Simulation summary

formula & symmetry & theory & volume [Å³/atom] \\
\hline
LaRhBi2 & C2/c & r²SCAN+rVV10 & 26.6 \\